Calculated properties

[AM05] gray tin (elemental tin) (remark: doubtful): D(E) averaged from about 0.2 eV below to about 0.2 eV above EF = 0.067 states/eV per atom
[MACE-MPA-0 (machine-learned potential)] GaIn2P3 in Imm2: ΔEf = -0.28 eV per atom
[revPBE] rutile magnesium difluoride, under an applied pressure of 7.5 GPa: calculated min. direct gap = 7.709 eV [observed: MgF2 (P42/mnm) at ambient pressure: band gap = 12.2 eV]
[LDA] SSeV, atomically thin sheet, in-plane εxx = εyy = -0.5%: calculated VBM–CBM gap = 0.00 eV
[PBE] praseodymium oxide bromide in P4/nmm, cell parameters taken from PrOCl: net spin moment = 0.67 μ_B/atom
[PBE] CdZn3S4 in P3m1, +2.4% uniaxial strain along [0001]: energy relative to the unstrained structure = 4.140 meV per atom, uniaxial normal stress (compression negative) = 2.552 GPa
[SevenNet-l3i5 (machine-learned potential)] HfZr3C4 in C2/m, -1.5% biaxial strain in the (010) plane: average volume per atom = 12.8 Å3/atom
[RPBE] SnSeS, sheet: conduction band minimum below the vacuum level = 5.25 eV
[HSE06@PBE] AlInPSb in Pmm2: calculated VBM–CBM gap = 0.86 eV
[PBEsol] GeNi2Pd2Si3 in Pm, +3% (001) biaxial strain: a = 5.566 angstrom, lattice constant b = 3.530 angstrom, c = 5.686 angstrom, density = 7.240 g/cm³, average nearest-neighbor distance = 2.363 angstrom, shortest Ni nearest-neighbour distance = 2.362 angstrom
[MACE-MPA-0 (machine-learned potential)] AsCdClHg in P3m1: average volume per atom = 31.5 Å3/atom
[SevenNet-l3i5 (machine-learned potential)] B2Os2Th in Fddd: lowest zone-center optical phonon frequency (negative if imaginary) = 52.96 cm⁻¹